DFT results

We ran r2SCAN+rVV10 on Co3NiS4 (space group #8) and found that its largest site-resolved magnetic moment is 0.53 Bohr magnetons, its volume magnetization μ_0M is 0.00 T and its modulus of the electron spin polarization P(E_F) is 13 %.